{"formula": "HgGaTeI", "sg": "P3m1, trigonal", "case": "two-dimensional (2D) nanosheet, 1-layer-thick film", "xc": "optB88-vdW", "mean electron effective mass [electron masses]": 0.13}
{"formula": "IrNiSe4", "sg": "C2/m", "xc": "r²SCAN+D3(BJ)", "lattice constant a [Å]": 11.79, "lattice constant b [Å]": 3.628, "lattice constant c [Å]": 6.264}
{"formula": "Hf2Ni2Sn (101)", "sg": "P4_2/mnm, tetragonal", "case": "d_slab = 9.7 Å", "xc": "MACE-MPA-0 (machine-learned potential)", "surface energy [J/m²]": 1.49}
{"formula": "PuCo2", "sg": "Fd-3m, cubic", "xc": "mBEEF", "remark": "doubtful", "density of states within about 0.4 eV of the Fermi level [states/eV per atom]": 1.923, "spin polarisation near the Fermi level [%]": 83.76, "largest spin moment on one atom [μB]": 5.489}
{"formula": "SrClBr", "sg": "Pm", "case": "neutral Cl vacancy (4-fold site), 24-atom cell", "xc": "WC", "remark": "doubtful: a missing or small moment may come from starting with too little spin, or none", "net spin moment of the cell [μB]": 0.000, "largest spin moment on one atom [μB]": 0.000}
{"formula": "Sc4BiTe3", "sg": "I4/mmm, tetragonal", "case": "In_Bi center, 1 in every 4 substituted", "xc": "DFT (PBEsol)", "density of states within about 0.4 eV of the Fermi level [states/eV per atom]": 0.616}
{"formula": "HfPd5In4 (101)", "sg": "P4/mmm, tetragonal", "case": "d_slab = 9.7 Å", "xc": "r²SCAN+D3(BJ)-ATM+SOC", "remark": "doubtful: it includes the strain energy of another functional's geometry", "surface energy [J/m²]": 1.61}
{"formula": "face-centered cubic Pt", "case": "Fe_Pt center, 1 in every 27 substituted", "xc": "r2SCAN meta-GGA", "lattice constant a [Å]": 3.935, "mean distance from the doped site to its 12 nearest neighbours [Å]": 2.741, "change in volume per atom [%]": -0.420}